Computed values

compound, space group, system, theory, result
Cr3B2, P4/mbm, "(201) surface, ending in B over Cr", DFT (r2SCAN), on-site magnetic moment μ of the outermost Cr atoms 1.85 μB
beta-indium(II) selenide, -, As on the Se site (AsSe), r2SCAN+rVV10 with HSE06 band edges, ε(-/0) − Ev 0.04 eV; Ec − ε(-/0) 1.16 eV
Ga2MgGeN4, I-42m, Si on the Ga site (SiGa), DD-RSH-CAM, ε(0/+) − Ev 3.91 eV; Ec − ε(0/+) 0.03 eV
lanthanum diantimonide, Cmce, "neutral Sb vacancy (VSb), Wyckoff position 8e at (0.25, 0.37, 0.25), Sb-rich limit", r2SCAN+rVV10, E_f 1.3 eV
PdIrLa2As2O2(100) surface, P-4m2, "outermost layer LaIrAsO, subsurface LaPdAsO and, on the other side, outermost layer LaPdAsO, subsurface LaIrAsO", DFT (r2SCAN), mean surface excess energy per unit area 0.83 J m⁻²; mean tensile surface stress τ (in-plane average) 0.9 N/m
sodium hexachloroplumbate(IV), R-3, -, r2SCAN+rVV10, "single-layer electron affinity 6.13 eV; single-layer thickness (outermost atoms, center to center) 2.90 angstrom; relaxation strain of the exfoliated layer 0.0 %; interlayer d-spacing of the bulk 5.75 angstrom; min. interlayer contact length 3.66 angstrom"
ordered LiTa0.25Nb0.75O3, R3, small electron polaron, DFT (r2SCAN), polaron self-trapping energy 0.44 eV; trap level below the conduction band edge 1.14 eV; lattice deformation energy 0.70 eV
Ni3Gd(10-11) surface, R-3m, "outermost layer Gd, subsurface Ni", DFT (r2SCAN), E_vac − EF 2.9 eV